First-principles data

- Sr2YSbO6 [R-3]: rVV10 electron effective mass 0.40 m₀
- LiBa2Sr2B3N6 [Fmmm]: DFT-PBEsol electron effective mass 0.39 m₀
- SbGaO3 [Cm]: HLE17 electron effective mass 0.46 m₀
- Fr2Ni3S4 [Fmmm]: r²SCAN+rVV10 (remark: doubtful) electron effective mass 1.00 m₀
- Sn2ZnO3 [Pmmn]: rVV10 electron effective mass 0.42 m₀
- alpha-V2O5 [Pmmn]: rVV10 electron effective mass 2.73 m₀
- Cs3Ag2I [C2/c]: DFT-r2SCAN (remark: doubtful) electron effective mass 0.74 m₀
- AlGa3As3Sb [Cm]: DFT-r2SCAN electron effective mass 0.08 m₀
- LaAt3 [Cmcm], sheet, 1 layer: r²SCAN+D4 electron effective mass 1.66 m₀
- FrNa2SbS4 [I-42m]: DFT-r2SCAN (remark: doubtful) electron effective mass 0.53 m₀
- ZrGeO4 [P21/c]: DFT-r2SCAN electron effective mass 0.80 m₀
- CaTl2I4 [C2/m]: TM electron effective mass 0.48 m₀
- YLu3W4N12 [C2]: DFT-r2SCAN electron effective mass 1.39 m₀
- Sr2SnI6 [C2/m], 2D form, 1 ML: DFT (LDA) electron effective mass 0.51 m₀
- Pb3CdSSe3 [Imm2]: r²SCAN+rVV10 electron effective mass 0.42 m₀
- NaNbRhIn [F-43m]: DFT-PBEsol (remark: doubtful) electron effective mass 0.17 m₀
- Ag4Al3GaSe8 [P1]: r²SCAN+SOC electron effective mass 0.15 m₀
- SrScAgSe3 [Cmcm]: DFT-r2SCAN electron effective mass 0.79 m₀
- half-Heusler HfRhAs [F-43m]: DFT (LDA) (remark: doubtful: the gap is so narrow that the bands may be inverted) electron effective mass 0.11 m₀
- MgAg2SiS4 [I-42m]: DFT-PBEsol electron effective mass 0.22 m₀
- Sn2InSbTe5 [P21], 2D form, 2L: DFT-HSE06 (remark: doubtful: differences from other cells or methods may come from unequal k-meshes, smearings or other settings) electron effective mass 0.27 m₀
- In2TeSe [Cm]: r²SCAN+D4 electron effective mass 0.19 m₀
- TlHClBr [Cm]: HLE17 electron effective mass 0.75 m₀
- Na2AgAsS4 [Pmn21]: DFT-r2SCAN electron effective mass 0.37 m₀
- InGa3Te10 [Cm]: r²SCAN+D3(BJ) electron effective mass 0.31 m₀
- TiSn4S5Se5 [Cm]: r²SCAN+rVV10 electron effective mass 1.74 m₀
- As4O2Se3S [Cm]: HSE06+D3 electron effective mass 0.40 m₀
- InSiTe3 [P-31m], 2D form, 1 ML: PBEsol+D3 electron effective mass 0.28 m₀
- HfSnPtSe6 [R3]: rVV10 (remark: doubtful: the gap is so narrow that the bands may be inverted) electron effective mass 1.13 m₀
- NaHgPS4 [I-4]: DFT-r2SCAN electron effective mass 0.49 m₀
- SnPb3F12 [P4/mmm]: DFT-PBEsol electron effective mass 0.41 m₀
- Al5P2Sb3 [Imm2]: r²SCAN+SOC electron effective mass 0.36 m₀